SnSi4GeC4 (space group Cm) by optB88-vdW => D(E) averaged from about 0.2 eV below to about 0.2 eV above EF 0.079 states/eV per atom
LaPdGa (space group P-6m2) by HSE06 hybrid DFT => D(E) averaged from about 0.2 eV below to about 0.2 eV above EF 0.607 states/eV per atom, mean magnitude of the group velocity on the Fermi surface 5.583 10⁵ m/s